Simulation summary

Mo on the Si site at the coincidence interface between tetragonal MoSi2(110) and N-terminated TiN(111), most stable site, one antisite atom per 0.71 nm², matched at 4:9 surface cells, rotated by 0.1°, TiN strained by 0.9% and 0.6%
functional: r²SCAN
remark: an idealized interface, with no sites tried inside the TiN
shortest Mo-N interatomic distance around the antisite: 1.99 Å
shortest Mo-Si interatomic distance around the antisite: 2.48 Å
AIM charge of the Mo antisite: 1.06 e
Hirshfeld-derived magnetic moment on the antisite Mo atom: 0.00 Bohr magnetons
Voronoi atomic volume of the antisite Mo atom: 13.0 Å³